First-principles data

compound	symmetry	system	method	remark	result
tantalum nitride (TaN)	P-6m2, no. 187	Ni in solid solution, chemical potentials bounded by the elemental phases or spontaneous vacancy formation, competing compounds not considered	PBEsol on r²SCAN geometries	the same calculation in r2SCAN missed its lab check; this route is in doubt	equilibrium activation energy of diffusion by Ta vacancies, from its most stable site (Ta-rich) 6.26 eV; equilibrium activation energy of diffusion by Ta vacancies, from its most stable site (N-rich) 3.60 eV
tantalum disilicide (TaSi2)	P6_222, no. 180	Co in solid solution, chemical potentials bounded by the elemental phases or spontaneous vacancy formation, competing compounds not considered	RPBE on r²SCAN geometries	the same calculation in r2SCAN missed its lab check; this route is in doubt	equilibrium activation energy of diffusion by Ta vacancies, from its most stable site (Ta-rich) 9.56 eV; equilibrium activation energy of diffusion by Ta vacancies, from its most stable site (Si-rich) 6.50 eV
ditantalum nitride (Ta2N)	P-31m, no. 162	Si in solid solution, chemical potentials bounded by the elemental phases or spontaneous vacancy formation, competing compounds not considered	r²SCAN	this method missed its lab check	equilibrium activation energy of diffusion by Ta vacancies, from its most stable site (Ta-rich) 6.02 eV; equilibrium activation energy of diffusion by Ta vacancies, from its most stable site (N-rich) 3.40 eV